Relaxed structures from a DFT study of interstitial F at the coincidence interface of tetragonal MoSi2(110) with N-terminated WC-type TaN(0001)

They can include metastable forms and reference structures, such as a clean host or a free molecule. Learned potentials proposed many of the starting structures, and made any amorphous part.

A periodic cell (FMo26N36Si52Ta27), relaxed in r2SCAN with the first 30 atoms held:
142
Lattice="9.0347 0 0 4.4959 7.8367 0 0.5034 -0.3891 24.8409" pbc="T T T"
Ta 1.524 0.861 20.766
Ta 4.496 0.863 20.803
Ta 2.999 3.505 20.783
Ta 9.02 3.482 20.843
Ta 4.472 6.081 20.781
Ta 7.511 6.122 20.767
Ta 10.539 6.083 20.791
Ta 7.519 0.87 20.866
Ta 6.007 3.479 20.857
N 9.16 1.657 22.003
N 10.509 4.342 21.984
N 4.483 4.357 21.986
N 7.504 4.51 22
N 12.018 6.946 21.991
N 2.969 1.717 22.114
N 5.902 1.678 22.077
N 5.995 6.963 22.062
N 8.972 6.95 22.118
Mo 2.975 -0.02 23.654
Si 9.589 1.343 23.716
Si 7.448 5.036 23.714
Si 5.285 6.551 23.707
Si 5.327 1.342 23.775
Si 2.987 2.552 23.764
Si 9.707 6.548 23.767
Mo 9.79 3.927 23.936
Mo 7.496 -0.088 23.971
Mo 5.165 3.935 23.969
Si 11.974 5.192 24.121
Si 7.537 2.621 24.21
Si 3.575 1.002 1.244
Si 5.876 7.568 1.181
Si 8.132 0.985 1.301
Mo 5.837 2.313 1.34
Mo 10.382 2.324 1.262
Si 3.607 3.626 1.302
Si 10.349 4.925 1.349
Si 5.827 4.964 1.301
Mo 8.108 6.248 1.262
Mo 12.638 6.251 1.347
Si 10.363 7.562 1.303
Si 8.143 3.648 1.405
Mo 2.48 0.362 3.537
Si 9.273 1.669 3.548
Si 2.458 2.96 3.542
Si 6.995 5.605 3.547
Si 9.221 6.889 3.538
Mo 6.996 0.371 3.565
Si 4.736 1.669 3.575
Si 6.97 2.964 3.581
Mo 4.733 4.276 3.567
Mo 9.25 4.284 3.567
Si 11.526 5.603 3.566
Si 4.718 6.893 3.566
Si 3.592 1.001 5.813
Si 8.118 1.005 5.822
Mo 5.864 2.315 5.826
Mo 10.38 2.32 5.801
Si 3.613 3.633 5.82
Si 8.137 3.63 5.823
Si 5.845 4.927 5.813
Si 10.376 4.929 5.831
Mo 8.121 6.236 5.801
Mo 12.633 6.244 5.818
Si 5.864 7.553 5.837
Si 10.387 7.552 5.823
Si 7.011 5.598 8.041
Mo 2.47 0.346 8.053
Mo 7.015 0.349 8.101
Si 9.262 1.649 8.093
Si 4.726 1.674 8.1
Si 2.445 2.938 8.06
Si 6.995 2.982 8.075
Mo 4.72 4.298 8.074
Mo 9.266 4.271 8.067
Si 11.526 5.581 8.121
Si 4.73 6.887 8.122
Si 9.246 6.886 8.053
Mo 5.857 2.422 10.214
Si 3.535 3.483 10.24
Si 5.722 -0.148 10.258
Mo 10.356 2.285 10.316
Si 8.158 3.633 10.322
Si 5.994 4.956 10.256
Mo 8.165 6.199 10.251
Si 8.085 1.15 10.408
Si 10.406 4.809 10.379
Mo 12.679 6.197 10.358
Si 5.958 7.507 10.428
Si 3.554 0.982 10.576
Si 4.585 4.499 12.065
F 3.85 1.004 12.188
Si 6.42 1.134 12.238
Mo 10.754 6.389 12.286
Mo 8.753 -0.053 12.517
Si 8.058 5.766 12.637
Si 10.466 2.66 12.833
N 10.498 4.26 13.738
N 6.004 1.697 13.823
N 9.098 1.803 13.776
N 4.522 4.374 13.78
N 7.56 4.49 13.762
N 9.045 6.849 13.774
N 5.91 7.002 13.837
N 2.688 1.934 13.919
N 11.985 6.922 13.897
Ta 4.469 0.878 15.024
Ta 6.025 3.483 15.007
Ta 1.47 0.801 15.075
Ta 7.544 0.906 15.084
Ta 3.053 3.534 15.062
Ta 8.943 3.543 15.05
Ta 10.508 6.048 15.108
Ta 4.498 6.096 15.078
Ta 7.47 6.148 15.114
N 3.021 1.736 16.534
N 6.007 1.732 16.498
N 9.01 1.745 16.543
N 10.511 4.346 16.514
N 4.527 4.353 16.515
N 7.507 4.365 16.518
N 9.015 6.982 16.518
N 5.984 6.963 16.567
N 12.017 6.98 16.551
Ta 1.497 0.877 17.939
Ta 4.508 0.877 17.927
Ta 3.002 3.479 17.926
Ta 6.008 3.482 17.93
Ta 9.013 3.483 17.941
Ta 4.49 6.096 17.94
Ta 7.504 6.099 17.945
Ta 10.515 6.102 17.945
Ta 7.515 0.874 17.955
N 3.006 1.756 19.336
N 4.503 4.35 19.327
N 10.518 4.351 19.331
N 5.987 6.963 19.331
N 9.021 6.971 19.343
N 12.018 6.969 19.34
N 6.007 1.743 19.372
N 9.027 1.746 19.357
N 7.51 4.355 19.351

A periodic cell (FMo26N36Si52Ta27), relaxed in r2SCAN with the first 30 atoms held:
142
Lattice="9.0347 0 0 4.4959 7.8367 0 0.5034 -0.3891 24.8409" pbc="T T T"
Ta 1.524 0.861 20.766
Ta 4.496 0.863 20.803
Ta 2.999 3.505 20.783
Ta 9.02 3.482 20.843
Ta 4.472 6.081 20.781
Ta 7.511 6.122 20.767
Ta 10.539 6.083 20.791
Ta 7.519 0.87 20.866
Ta 6.007 3.479 20.857
N 9.16 1.657 22.003
N 10.509 4.342 21.984
N 4.483 4.357 21.986
N 7.504 4.51 22
N 12.018 6.946 21.991
N 2.969 1.717 22.114
N 5.902 1.678 22.077
N 5.995 6.963 22.062
N 8.972 6.95 22.118
Mo 2.975 -0.02 23.654
Si 9.589 1.343 23.716
Si 7.448 5.036 23.714
Si 5.285 6.551 23.707
Si 5.327 1.342 23.775
Si 2.987 2.552 23.764
Si 9.707 6.548 23.767
Mo 9.79 3.927 23.936
Mo 7.496 -0.088 23.971
Mo 5.165 3.935 23.969
Si 11.974 5.192 24.121
Si 7.537 2.621 24.21
Si 3.578 0.995 1.231
Si 5.881 7.562 1.172
Si 8.136 0.978 1.294
Mo 5.841 2.307 1.339
Mo 10.386 2.316 1.261
Si 3.61 3.618 1.292
Si 10.352 4.917 1.341
Si 5.83 4.957 1.291
Mo 8.113 6.242 1.26
Mo 12.642 6.244 1.345
Si 10.368 7.556 1.295
Si 8.149 3.641 1.397
Mo 2.488 0.349 3.535
Si 9.28 1.657 3.537
Si 2.461 2.944 3.526
Si 7.005 5.594 3.53
Si 4.724 6.881 3.55
Si 9.23 6.878 3.52
Mo 7.003 0.358 3.561
Si 4.743 1.655 3.563
Si 6.978 2.949 3.567
Mo 4.738 4.263 3.559
Mo 9.256 4.271 3.562
Si 11.534 5.591 3.551
Si 3.601 0.982 5.807
Si 8.128 0.985 5.813
Mo 5.879 2.29 5.819
Mo 10.388 2.298 5.802
Si 3.62 3.611 5.784
Si 8.15 3.607 5.81
Si 5.854 4.907 5.775
Si 10.386 4.91 5.809
Mo 8.135 6.222 5.791
Mo 12.642 6.231 5.813
Si 5.873 7.538 5.806
Si 10.4 7.534 5.807
Si 2.458 2.919 8.035
Mo 4.728 4.262 8.007
Si 7.06 5.587 7.958
Mo 2.495 0.328 8.073
Mo 7.027 0.327 8.117
Si 9.279 1.624 8.099
Si 4.741 1.653 8.077
Si 7.002 2.936 8.055
Mo 9.275 4.25 8.065
Si 11.528 5.555 8.092
Si 4.742 6.868 8.096
Si 9.269 6.863 8.056
Si 5.973 5.035 9.997
Mo 5.859 2.39 10.219
Si 3.557 3.511 10.177
Mo 10.391 2.26 10.322
Si 8.178 3.6 10.263
Mo 12.712 6.068 10.311
Mo 8.155 6.196 10.271
Si 10.236 7.655 10.28
Si 3.573 0.998 10.383
Si 8.111 1.106 10.442
Si 10.425 4.78 10.399
Si 5.972 7.479 10.538
F 5.83 3.965 11.936
Si 6.452 1.029 12.26
Si 4.442 4.941 12.281
Mo 10.731 6.349 12.305
Mo 8.828 -0.036 12.561
Si 8.097 5.756 12.653
Si 10.558 2.626 12.842
N 10.52 4.249 13.733
N 6.014 1.714 13.789
N 9.14 1.806 13.761
N 2.835 1.86 13.802
N 7.59 4.504 13.79
N 9.038 6.876 13.767
N 4.438 4.402 13.875
N 11.98 6.942 13.932
N 5.945 6.992 13.871
Ta 4.458 0.901 14.994
Ta 6.02 3.498 15.015
Ta 1.483 0.845 15.08
Ta 7.547 0.922 15.09
Ta 3.01 3.504 15.095
Ta 8.968 3.54 15.057
Ta 4.493 6.122 15.118
Ta 10.503 6.063 15.116
Ta 7.471 6.154 15.121
N 3.002 1.75 16.523
N 6.002 1.749 16.487
N 4.513 4.365 16.529
N 7.503 4.372 16.52
N 10.504 4.354 16.526
N 9.01 6.992 16.518
N 9.012 1.751 16.553
N 5.976 6.975 16.577
N 12.014 6.991 16.564
Ta 1.493 0.881 17.941
Ta 4.507 0.883 17.922
Ta 2.998 3.486 17.935
Ta 6.005 3.489 17.932
Ta 9.009 3.487 17.945
Ta 7.501 6.106 17.949
Ta 10.511 6.108 17.95
Ta 7.512 0.882 17.956
Ta 4.487 6.101 17.953
N 3.007 1.756 19.338
N 4.503 4.351 19.333
N 10.516 4.354 19.335
N 5.988 6.968 19.335
N 9.02 6.976 19.343
N 12.015 6.975 19.344
N 6.004 1.747 19.371
N 9.026 1.749 19.358
N 7.507 4.358 19.353

A slab (FMo26N36Si52Ta27), relaxed in r2SCAN with the first 30 atoms held:
142
Lattice="9.0347 0 0 4.4959 7.8367 0 0 0 36.56" pbc="T T F"
Ta 1.524 0.861 13.285
Ta 4.496 0.863 13.322
Ta 2.999 3.505 13.303
Ta 4.472 6.081 13.3
Ta 7.511 6.122 13.287
Ta 10.539 6.083 13.31
Ta 7.519 0.87 13.385
Ta 6.007 3.479 13.376
Ta 9.02 3.482 13.363
N 9.16 1.657 14.522
N 10.509 4.342 14.503
N 4.483 4.357 14.505
N 7.504 4.51 14.52
N 12.018 6.946 14.511
N 2.969 1.717 14.634
N 5.902 1.678 14.597
N 5.995 6.963 14.581
N 8.972 6.95 14.637
Si 9.589 1.343 16.235
Si 7.448 5.036 16.233
Si 5.285 6.551 16.226
Mo 7.471 7.817 16.174
Si 5.327 1.342 16.294
Si 2.987 2.552 16.283
Si 9.707 6.548 16.286
Mo 5.165 3.935 16.488
Mo 9.79 3.927 16.455
Mo 11.992 7.749 16.491
Si 11.974 5.192 16.64
Si 7.537 2.621 16.73
F 4.546 0.891 3.801
Ta 4.521 0.878 5.662
N 2.99 1.76 6.386
N 6.033 1.755 6.421
N 9.019 6.95 6.389
N 4.509 4.339 6.519
N 6.034 6.989 6.502
N 12.011 6.985 6.52
N 9.035 1.652 6.591
N 7.435 4.411 6.592
N 10.61 4.405 6.582
Ta 4.507 6.104 7.377
Ta 1.553 0.929 7.546
Ta 2.977 3.418 7.549
Ta 7.584 6.117 7.548
Ta 7.477 0.935 7.582
Ta 6.04 3.414 7.581
Ta 9.012 3.481 7.578
Ta 10.451 6.112 7.552
N 2.883 1.812 9.102
N 6.132 1.81 9.134
N 9.013 1.768 9.131
N 4.506 4.32 9.071
N 7.53 4.331 9.131
N 10.496 4.339 9.117
N 9.013 6.829 9.104
N 6.013 6.974 9.056
N 11.996 6.987 9.072
Ta 4.511 0.871 10.342
Ta 4.493 6.094 10.43
Ta 1.493 0.879 10.459
Ta 7.525 0.882 10.493
Ta 2.987 3.481 10.46
Ta 6.02 3.48 10.491
Ta 9.017 3.481 10.507
Ta 7.512 6.087 10.46
Ta 10.512 6.088 10.463
N 3.013 1.748 11.847
N 5.981 6.955 11.85
N 9.022 6.972 11.85
N 6.006 1.737 11.893
N 9.031 1.738 11.899
N 4.497 4.362 11.859
N 7.513 4.361 11.898
N 10.526 4.355 11.873
N 12.028 6.958 11.863
Si 6.376 7.184 18.543
Si 4.073 0.617 18.607
Mo 1.846 1.939 18.633
Mo 8.607 5.865 18.632
Si 8.631 0.6 18.666
Mo 6.338 1.93 18.708
Si 4.107 3.241 18.665
Si 10.846 4.54 18.71
Si 6.326 4.579 18.664
Mo 4.102 5.866 18.713
Si 10.862 7.178 18.667
Si 8.642 3.264 18.769
Si 5.231 1.289 20.944
Si 9.769 1.29 20.921
Si 2.951 2.579 20.907
Si 7.465 2.582 20.946
Mo 5.227 3.895 20.939
Mo 9.743 3.903 20.941
Si 7.49 5.224 20.917
Si 12.019 5.221 20.93
Si 5.213 6.512 20.924
Si 9.714 6.507 20.905
Mo 7.472 7.819 20.915
Mo 11.986 7.825 20.937
Si 4.085 0.629 23.191
Si 8.613 0.628 23.197
Mo 1.836 1.944 23.196
Mo 6.362 1.932 23.198
Si 4.103 3.252 23.182
Si 8.624 3.251 23.192
Si 6.343 4.549 23.192
Si 10.859 4.546 23.205
Mo 4.086 5.87 23.183
Mo 8.61 5.857 23.191
Si 6.357 7.176 23.188
Si 10.873 7.172 23.187
Mo 5.221 3.911 25.406
Si 12.015 5.204 25.424
Si 5.225 1.311 25.456
Si 9.761 1.292 25.474
Si 2.965 2.588 25.495
Si 7.479 2.603 25.456
Mo 9.74 3.905 25.48
Si 7.494 5.216 25.453
Si 5.226 6.514 25.461
Si 9.714 6.511 25.459
Mo 7.461 7.82 25.456
Mo 11.991 7.811 25.479
Mo 6.352 1.992 27.607
Si 6.379 4.532 27.619
Si 10.966 4.518 27.6
Mo 4.145 5.824 27.633
Si 4.075 0.666 27.715
Si 8.584 0.76 27.745
Mo 1.846 1.919 27.713
Mo 8.643 5.866 27.698
Si 10.728 7.321 27.671
Si 4.197 3.243 27.847
Si 8.579 3.24 27.827
Si 6.471 7.119 27.81
Mo 10.948 5.951 29.609
Mo 4.707 7.13 29.643
Si 7.102 0.59 29.673
Si 2.113 3.351 29.747
Si 8.953 4.488 29.85
Si 4.08 4.731 30.06

A slab (Mo26N36Si52Ta27), relaxed in r2SCAN with the first 30 atoms held:
141
Lattice="9.0347 0 0 4.4959 7.8367 0 0 0 36.56" pbc="T T F"
Ta 1.524 0.861 13.285
Ta 4.496 0.863 13.322
Ta 2.999 3.505 13.303
Ta 4.472 6.081 13.3
Ta 7.511 6.122 13.287
Ta 10.539 6.083 13.31
Ta 7.519 0.87 13.385
Ta 6.007 3.479 13.376
Ta 9.02 3.482 13.363
N 9.16 1.657 14.522
N 10.509 4.342 14.503
N 4.483 4.357 14.505
N 7.504 4.51 14.52
N 12.018 6.946 14.511
N 2.969 1.717 14.634
N 5.902 1.678 14.597
N 5.995 6.963 14.581
N 8.972 6.95 14.637
Si 9.589 1.343 16.235
Si 7.448 5.036 16.233
Si 5.285 6.551 16.226
Mo 7.471 7.817 16.174
Si 5.327 1.342 16.294
Si 2.987 2.552 16.283
Si 9.707 6.548 16.286
Mo 5.165 3.935 16.488
Mo 9.79 3.927 16.455
Mo 11.992 7.749 16.491
Si 11.974 5.192 16.64
Si 7.537 2.621 16.73
Ta 4.511 0.871 5.826
N 2.951 1.77 6.367
N 6.057 1.766 6.396
N 9.011 6.908 6.368
N 9.027 1.736 6.536
N 4.503 4.283 6.546
N 7.508 4.358 6.535
N 10.525 4.354 6.526
N 6.062 7.002 6.537
N 11.962 7.003 6.547
Ta 9.013 3.48 7.512
Ta 4.5 6.098 7.509
Ta 1.489 0.893 7.554
Ta 7.53 0.896 7.579
Ta 2.97 3.479 7.55
Ta 6.035 3.477 7.577
Ta 7.523 6.075 7.554
Ta 10.502 6.074 7.552
N 9.018 1.725 9.12
N 2.88 1.813 9.087
N 6.135 1.811 9.116
N 4.507 4.361 9.106
N 7.495 4.355 9.119
N 10.536 4.361 9.106
N 9.013 6.824 9.088
N 5.986 6.958 9.099
N 12.032 6.967 9.107
Ta 4.512 0.871 10.333
Ta 1.5 0.879 10.459
Ta 7.522 0.881 10.49
Ta 2.991 3.478 10.459
Ta 6.018 3.477 10.487
Ta 9.018 3.482 10.482
Ta 4.495 6.095 10.467
Ta 7.516 6.092 10.46
Ta 10.512 6.092 10.461
N 3.017 1.746 11.849
N 6.004 1.736 11.894
N 9.032 1.744 11.893
N 4.499 4.354 11.87
N 7.518 4.358 11.892
N 10.522 4.353 11.867
N 5.989 6.96 11.861
N 9.022 6.976 11.851
N 12.021 6.963 11.873
Si 6.377 7.183 18.543
Si 4.074 0.616 18.607
Mo 1.847 1.938 18.633
Mo 8.608 5.864 18.632
Si 8.632 0.599 18.666
Mo 6.338 1.929 18.708
Si 4.108 3.24 18.666
Si 10.847 4.539 18.711
Si 6.327 4.578 18.664
Mo 4.103 5.865 18.713
Si 10.863 7.177 18.667
Si 8.643 3.263 18.769
Si 5.233 1.287 20.944
Si 9.77 1.288 20.922
Si 2.953 2.577 20.907
Si 7.466 2.58 20.946
Mo 5.228 3.893 20.939
Mo 9.745 3.901 20.941
Si 7.491 5.222 20.918
Si 12.021 5.219 20.93
Si 5.215 6.51 20.924
Si 9.715 6.505 20.906
Mo 7.473 7.817 20.915
Mo 11.987 7.824 20.937
Si 4.087 0.626 23.191
Si 8.615 0.625 23.197
Mo 1.838 1.942 23.196
Mo 6.364 1.929 23.199
Si 4.105 3.249 23.182
Si 8.626 3.249 23.192
Si 6.344 4.546 23.193
Si 10.861 4.544 23.205
Mo 4.088 5.868 23.183
Mo 8.612 5.855 23.191
Si 6.359 7.173 23.188
Si 10.874 7.169 23.187
Mo 5.223 3.908 25.406
Si 12.017 5.2 25.424
Si 5.227 1.309 25.456
Si 9.763 1.289 25.474
Si 2.967 2.585 25.496
Si 7.481 2.6 25.457
Mo 9.742 3.903 25.48
Si 7.496 5.213 25.454
Si 5.228 6.511 25.46
Si 9.716 6.507 25.459
Mo 7.464 7.817 25.456
Mo 11.993 7.808 25.479
Mo 6.355 1.988 27.608
Si 6.381 4.528 27.619
Si 10.969 4.514 27.6
Mo 4.148 5.822 27.632
Si 4.079 0.663 27.715
Si 8.587 0.756 27.744
Mo 1.849 1.915 27.713
Mo 8.645 5.863 27.699
Si 10.731 7.316 27.671
Si 8.583 3.236 27.831
Si 6.474 7.116 27.808
Si 4.199 3.239 27.852
Mo 10.949 5.946 29.61
Mo 4.712 7.125 29.641
Si 7.105 0.585 29.673
Si 2.109 3.346 29.747
Si 8.95 4.487 29.852
Si 4.082 4.724 30.055

A slab (FMo26N36Si52Ta27), relaxed in r2SCAN with the first 30 atoms held:
142
Lattice="9.0347 0 0 4.4959 7.8367 0 0 0 36.56" pbc="T T F"
Ta 1.524 0.861 13.285
Ta 4.496 0.863 13.322
Ta 2.999 3.505 13.303
Ta 4.472 6.081 13.3
Ta 7.511 6.122 13.287
Ta 10.539 6.083 13.31
Ta 7.519 0.87 13.385
Ta 6.007 3.479 13.376
Ta 9.02 3.482 13.363
N 9.16 1.657 14.522
N 10.509 4.342 14.503
N 4.483 4.357 14.505
N 7.504 4.51 14.52
N 12.018 6.946 14.511
N 2.969 1.717 14.634
N 5.902 1.678 14.597
N 5.995 6.963 14.581
N 8.972 6.95 14.637
Si 9.589 1.343 16.235
Si 7.448 5.036 16.233
Si 5.285 6.551 16.226
Mo 7.471 7.817 16.174
Si 5.327 1.342 16.294
Si 2.987 2.552 16.283
Si 9.707 6.548 16.286
Mo 5.165 3.935 16.488
Mo 9.79 3.927 16.455
Mo 11.992 7.749 16.491
Si 11.974 5.192 16.64
Si 7.537 2.621 16.73
N 6.027 1.749 6.52
N 9.043 1.748 6.513
N 3.018 1.75 6.503
N 4.517 4.361 6.507
N 7.527 4.365 6.513
N 10.538 4.361 6.506
N 6.013 6.974 6.497
N 9.027 6.974 6.504
N 12.038 6.976 6.508
Ta 1.507 0.871 7.495
Ta 4.515 0.873 7.504
Ta 7.528 0.877 7.516
Ta 3.004 3.484 7.492
Ta 6.018 3.485 7.514
Ta 9.023 3.484 7.51
Ta 4.505 6.1 7.491
Ta 7.513 6.101 7.495
Ta 10.524 6.1 7.495
N 3.004 1.74 9.08
N 6.017 1.742 9.1
N 9.018 1.742 9.092
N 4.506 4.349 9.082
N 7.51 4.347 9.091
N 10.519 4.351 9.08
N 5.998 6.965 9.075
N 9.011 6.968 9.081
N 12.021 6.973 9.084
Ta 1.5 0.871 10.449
Ta 2.999 3.482 10.449
Ta 4.496 6.095 10.448
Ta 7.509 6.096 10.45
Ta 4.512 0.871 10.463
Ta 7.522 0.872 10.477
Ta 6.011 3.482 10.474
Ta 9.019 3.482 10.466
Ta 10.52 6.096 10.451
N 5.99 6.96 11.848
N 6.012 1.74 11.904
N 9.031 1.742 11.881
N 3.007 1.754 11.862
N 4.5 4.353 11.856
N 7.516 4.359 11.879
N 10.523 4.353 11.855
N 9.024 6.963 11.864
N 12.022 6.965 11.859
Si 6.377 7.184 18.543
Si 4.073 0.617 18.607
Mo 1.847 1.938 18.632
Mo 8.608 5.865 18.632
Si 8.632 0.6 18.667
Mo 6.338 1.93 18.707
Si 4.107 3.241 18.666
Si 10.847 4.539 18.711
Si 6.326 4.579 18.665
Mo 4.102 5.866 18.713
Si 10.862 7.178 18.667
Si 8.643 3.263 18.769
Si 5.232 1.288 20.944
Si 9.769 1.289 20.922
Si 2.951 2.578 20.907
Si 7.465 2.582 20.946
Mo 5.227 3.894 20.939
Mo 9.744 3.902 20.94
Si 7.49 5.223 20.918
Si 12.02 5.22 20.931
Si 5.213 6.511 20.925
Si 9.714 6.507 20.905
Mo 7.472 7.819 20.916
Mo 11.986 7.825 20.937
Si 4.085 0.628 23.192
Si 8.613 0.627 23.197
Mo 1.837 1.944 23.197
Mo 6.363 1.932 23.198
Si 4.103 3.251 23.183
Si 8.624 3.251 23.192
Si 6.341 4.548 23.194
Si 10.859 4.546 23.204
Mo 4.086 5.869 23.183
Mo 8.611 5.856 23.188
Si 6.357 7.174 23.189
Si 10.873 7.172 23.187
Mo 5.218 3.909 25.408
Si 12.015 5.2 25.422
Si 5.228 1.313 25.457
Si 9.762 1.287 25.476
Si 2.968 2.585 25.495
Si 7.481 2.602 25.458
Mo 9.739 3.901 25.483
Si 7.49 5.214 25.451
Si 5.224 6.512 25.468
Si 9.717 6.507 25.451
Mo 7.464 7.815 25.454
Mo 11.993 7.808 25.478
Mo 6.365 2 27.604
Si 6.374 4.535 27.62
Si 10.971 4.503 27.599
Mo 4.133 5.815 27.647
Si 4.075 0.666 27.709
Mo 1.848 1.913 27.703
Mo 8.631 5.883 27.685
Si 10.726 7.336 27.66
Si 8.592 0.752 27.755
Si 8.597 3.24 27.838
Si 6.463 7.124 27.821
Si 4.205 3.228 27.871
Mo 10.969 5.971 29.595
Si 7.091 0.592 29.682
Si 1.969 3.361 29.749
Mo 4.675 7.098 29.668
Si 8.895 4.621 29.841
Si 4.037 4.685 30.06
F 7.848 4.359 31.03

A slab (FMo26N36Si52Ta27), relaxed in r2SCAN with the first 30 atoms held:
142
Lattice="9.0347 0 0 4.4959 7.8367 0 0 0 36.56" pbc="T T F"
Ta 1.524 0.861 13.285
Ta 4.496 0.863 13.322
Ta 2.999 3.505 13.303
Ta 4.472 6.081 13.3
Ta 7.511 6.122 13.287
Ta 10.539 6.083 13.31
Ta 7.519 0.87 13.385
Ta 6.007 3.479 13.376
Ta 9.02 3.482 13.363
N 9.16 1.657 14.522
N 10.509 4.342 14.503
N 4.483 4.357 14.505
N 7.504 4.51 14.52
N 12.018 6.946 14.511
N 2.969 1.717 14.634
N 5.902 1.678 14.597
N 5.995 6.963 14.581
N 8.972 6.95 14.637
Si 9.589 1.343 16.235
Si 7.448 5.036 16.233
Si 5.285 6.551 16.226
Mo 7.471 7.817 16.174
Si 5.327 1.342 16.294
Si 2.987 2.552 16.283
Si 9.707 6.548 16.286
Mo 5.165 3.935 16.488
Mo 9.79 3.927 16.455
Mo 11.992 7.749 16.491
Si 11.974 5.192 16.64
Si 7.537 2.621 16.73
N 6.027 1.749 6.52
N 9.043 1.748 6.514
N 3.018 1.75 6.503
N 4.517 4.361 6.507
N 7.527 4.364 6.513
N 10.538 4.361 6.506
N 6.013 6.973 6.497
N 9.027 6.974 6.504
N 12.038 6.976 6.509
Ta 1.507 0.871 7.495
Ta 4.515 0.873 7.505
Ta 7.528 0.877 7.516
Ta 3.004 3.484 7.493
Ta 6.018 3.485 7.514
Ta 9.023 3.484 7.51
Ta 4.505 6.1 7.492
Ta 7.513 6.101 7.496
Ta 10.524 6.1 7.495
N 3.004 1.74 9.08
N 6.017 1.742 9.1
N 9.018 1.742 9.092
N 4.506 4.349 9.082
N 7.51 4.347 9.091
N 10.519 4.351 9.08
N 5.998 6.965 9.075
N 9.011 6.968 9.081
N 12.021 6.973 9.084
Ta 1.5 0.871 10.449
Ta 2.999 3.482 10.449
Ta 4.496 6.095 10.448
Ta 7.509 6.096 10.45
Ta 4.512 0.871 10.463
Ta 7.522 0.872 10.477
Ta 6.011 3.482 10.474
Ta 9.019 3.482 10.466
Ta 10.52 6.096 10.451
N 5.99 6.96 11.848
N 6.012 1.74 11.904
N 9.031 1.742 11.881
N 3.007 1.754 11.862
N 4.5 4.353 11.856
N 7.516 4.359 11.879
N 10.523 4.353 11.855
N 9.024 6.963 11.864
N 12.022 6.965 11.859
Si 6.377 7.183 18.543
Si 4.073 0.616 18.607
Mo 1.847 1.938 18.632
Mo 8.608 5.864 18.632
Si 8.632 0.599 18.667
Mo 6.338 1.929 18.707
Si 4.107 3.24 18.666
Si 10.847 4.539 18.711
Si 6.326 4.578 18.665
Mo 4.102 5.865 18.713
Si 10.863 7.177 18.667
Si 8.643 3.263 18.769
Si 5.232 1.287 20.944
Si 9.769 1.287 20.922
Si 2.952 2.577 20.907
Si 7.465 2.58 20.947
Mo 5.228 3.892 20.938
Mo 9.744 3.9 20.939
Si 7.49 5.221 20.918
Si 12.02 5.218 20.931
Si 5.214 6.51 20.925
Si 9.715 6.505 20.906
Mo 7.472 7.817 20.915
Mo 11.987 7.823 20.936
Si 4.086 0.626 23.191
Si 8.614 0.625 23.197
Mo 1.837 1.942 23.195
Mo 6.363 1.93 23.199
Si 4.104 3.249 23.183
Si 8.625 3.249 23.192
Si 6.342 4.545 23.195
Si 10.859 4.543 23.206
Mo 4.086 5.867 23.183
Mo 8.611 5.854 23.187
Si 6.357 7.172 23.189
Si 10.874 7.169 23.187
Mo 5.219 3.907 25.41
Si 12.015 5.196 25.422
Si 9.716 6.505 25.449
Si 5.229 1.311 25.458
Si 9.762 1.285 25.475
Si 2.969 2.582 25.493
Si 7.483 2.601 25.462
Mo 9.74 3.898 25.48
Si 7.492 5.212 25.453
Si 5.224 6.509 25.467
Mo 7.466 7.812 25.45
Mo 11.993 7.805 25.478
Mo 6.368 1.997 27.608
Si 6.375 4.533 27.622
Si 10.966 4.494 27.6
Mo 4.13 5.813 27.647
Si 4.077 0.663 27.707
Mo 1.85 1.906 27.695
Mo 8.629 5.884 27.683
Si 10.728 7.333 27.658
Si 8.596 0.748 27.754
Si 6.463 7.126 27.812
Si 4.203 3.221 27.88
Si 8.598 3.235 27.865
Mo 10.951 5.967 29.591
Si 7.091 0.581 29.68
Si 10.946 3.346 29.748
Mo 4.676 7.083 29.664
Si 8.869 4.616 29.85
Si 4.01 4.673 30.047
F 7.815 4.405 31.043
